{"formula": "SnIn", "sg": "Pm3̄m, No. 221", "xc": "PBEsol", "density of states within about 0.2 eV of the Fermi energy [states/eV per atom]": 0.511, "mean magnitude of the group velocity on the Fermi surface [10⁵ m/s]": 13.35, "second-order elastic constant C11 [GPa]": 40.64, "second-order elastic constant C12 [GPa]": 55.38, "second-order elastic constant C44 [GPa]": 15.06}